Computed values

Calculations on Si₂CO₆ in C2, no. 5 with LDA yield a volume of 9.9 A^3/atom.